Calculated properties

| compound | symmetry | functional | computed smallest direct gap [eV] |
|---|---|---|---|
| Cs2F5OP | I4mm | hybrid DFT (HSE06) | 6.444 |